First-principles data

| crystal | case | method | ground-state partial charge on gallium from Bader analysis [e] | Δq_Bader(Ga) relative to the pristine bulk [e] |
|---|---|---|---|---|
| alpha-GaN | Cd_{Ga}–S_{N} center, charge 0, atom: Ga with 3 N at 1.91 to 1.92 Å and 1 S at 2.22 Å, 2.2 Å from the defect | DFT (r2SCAN) | 1.55 | -0.06 |